Calculated properties

compound & system & method & remark & result \\
\hline
Zn in place of one Si atom 1.6 Å below the Ni/Si-terminated NiSi(010) surface & axes b < a < c & rev-vdW-DF2 & - & vertical position of Zn above the clean surface's outermost atoms -1.65 angstrom; off-centre displacement of the zinc atom 0.12 angstrom; Zn–Ni nearest-neighbour distance 2.38 angstrom; Zn–Si nearest-neighbour distance 2.57 angstrom; Bader charge on Zn 0.28 e; largest atomic displacement in the host lattice 0.23 angstrom \\
gas-phase abstraction Co(EtCp)2 + CH3 → Co(cyclo[C(CH2CH2)CHCHCHCH])(EtCp) + CH4 & - & r2SCAN-D4//ωB97X-D3(BJ) & the same calculation in ωB97M-V missed its lab check on activation energies & enthalpy barrier at 298 K with respect to the free reactants on the triplet potential energy surface 37.2 kJ mol⁻¹ \\
W in place of Ni at the Σ = 5 (310) symmetric tilt grain boundary (tilt axis [001]) in fluorite NiSi$_{2}$ & solute on the Ni site 3.5 Å away from the interface plane, boundary area of 0.92 nm² per solute atom & r²SCAN & not checked against measurements & ΔE$_{seg}$ from a substitutional site in bulk NiSi$_{2}$ (negative = attractive) 0.54 eV \\
antipolar Pbca-Hf$_{0.5}$Zr$_{0.5}$O$_{2}$ with 6.25% of the host cations replaced by strontium and 3.12% of the oxygen sites left vacant to compensate & lattice-matched to the polar phase's (001) plane under 0% biaxial strain, own minimum-energy orientation, cation disorder from a single Hf$_{15}$Zr$_{15}$Sr$_{2}$O$_{62}$ SQS & DFT-LDA & not checked against measurements & calculated band-gap energy (counting any defect levels) 3.8 eV \\
amorphous 2:1:3 indium-gallium-zinc oxide & Ga atom (bonded to 4 O; 2.77 Å from the defect) at interstitial H (charge +1; as a hydroxyl; nearest metals Zn at 2.3 Å, Zn at 2.5 Å, Zn at 2.5 Å, Zn at 2.6 Å and Ga at 2.8 Å) & r²SCAN & such values missed their lab check; a learned potential made the glass & ⁷¹Ga quadrupole coupling constant (C_Q) 16.6 MHz; asymmetry parameter η of the electric field gradient tensor 0.63 \\
hydroxylated monoclinic HfO2(001), with 7.6 bridging OH per nm², then modified (OH replaced by Br: 3.8 per nm²) & recoil ejection of HfBr from the surface, whole-group outward normal kick of HfBr (shared ligands counted), surface bonds 5 Hf-O + 1 Br-Hf, Hf depth 2.60 Å below the highest atom, 1.06 nm² cell at 0 K & RPBE on r2SCAN geometries & not checked against measurements & energy required to fully detach neutral HfBr without re-optimisation of either fragment 18.53 eV \\
amorphous 1:4:1 indium-gallium-zinc oxide & O atom (bonded to 3 Ga; 2.36 Å from the defect) at an O vacancy (charge +2; the missing O was bonded to 3 Ga; nearest metals Ga at 1.7 Å, Ga at 2.3 Å, Ga at 2.3 Å, Ga at 3.4 Å and Ga at 3.6 Å) & HSE06 on r2SCAN geometries & such values missed their lab check; a learned potential made the glass & C_Q (e²qQ/h) of ¹⁷O 5.52 MHz \\
bare Re(0001) & ordered monolayer of the carboxylic acid C5H10O2 (R-COOH → RCOO* + ½ H2, R = butyl), 5.08 molecules per nm², 1 per cell & r2SCAN+rVV10 on rev-vdW-DF2 geometries & not checked against measurements & energy of reaction per attached molecule starting from the unfunctionalised substrate and the gas (negative if downhill) -1.88 eV; substrate workfunction (WF) before SAM deposition 5.16 eV \\